Simulation summary

At the a calculation of effective masses (r2SCAN on HSE06's structure, without spin-orbit coupling) level, cubic AlN (#216) (remark: or more) shows a minimum CB to CB+1 separation ΔE_min around the CBM of 5.00 eV and a vertical energy gap from the conduction band edge to the next band up of 5.00 eV.